formula, case, theory, remark, electronic contribution to the mean static polarizability [Å3]
gaseous Ru(acac)3, name: tris(acetylacetonato)ruthenium, ωB97M-V without VV10//ωB97X-D3(BJ), not checked against measurements, 37.7
gaseous ScH2, name: scandium dihydride, ωB97M-V without VV10//ωB97X-D3(BJ), not checked against measurements, 13.4
gaseous Zr(CH2tBu)Cl3, name: trichloro(neopentyl)zirconium, ωB97M-V without VV10//ωB97X-D3(BJ), not checked against measurements, 21.7
gaseous CH2CHO, name: vinoxy radical, ωB97M-V without VV10//ωB97X-D3(BJ), not checked against measurements, 4.53
gaseous ZnMe(iPr), name: isopropyl(methyl)zinc, ωB97M-V without VV10//ωB97X-D3(BJ), not checked against measurements, 11.7
gaseous InH3(NMe3), name: trihydrido(trimethylamine)indium, ωB97M-V without VV10//ωB97X-D3(BJ), not checked against measurements, 13.4
gaseous Ru(OH)2, name: dihydroxoruthenium, ωB97M-V without VV10//ωB97X-D3(BJ), not checked against measurements, 6.92
gaseous P(OEt)3, name: triethoxyphosphine, ωB97M-V without VV10//ωB97X-D3(BJ), not checked against measurements, 17.1